DFT results

amorphous InGaZnO4 (cooled at 270 K/ps), O atom (bonded to 4 Zn; 2.75 Å from the defect) at an O vacancy holding one H (charge +1; as H on metal; the missing O was bonded to 1 In, 1 Ga and 2 Zn; nearest metals Ga at 1.9 Å, Zn at 2.0 Å, In at 2.1 Å, Zn at 2.6 Å and Ga at 3.5 Å)
functional: DFT-r2SCAN
remark: such values missed their lab check; a learned potential made the glass
¹⁷O quadrupolar coupling constant C_Q: -2.65 MHz
EFG asymmetry parameter η: 0.49